According to HISS, a Ga dangling bond (backed by three As) with Ge in place of the Ga near the interface of Al2O3 on In0.5Ga0.5As(110) (depth 0.8 Å in In0.5Ga0.5As, interface 2 = lower (110) In0.5Ga0.5As face meeting Al2O3) (remark: one site in one model; the same calculation in HSE06 missed its lab check) has an E(+2/+1) − EV, with EV of In0.5Ga0.5As of 0.10 eV and an E(+1/0) − EV, with EV of In0.5Ga0.5As of 0.40 eV. According to TASK, V_P near the interface of pseudomorphic In0.5Ga0.5As on InP(001) (d = 8.2 Å from interface 1 into InP, NN: 4 In) (remark: one site in one model; a metastable level in HSE06; the same calculation in HSE06 missed its lab check) has an E(+1/0) − EV, with EV of In0.5Ga0.5As of 0.53 eV and an E(0/-1) − EV, with EV of In0.5Ga0.5As of 0.35 eV.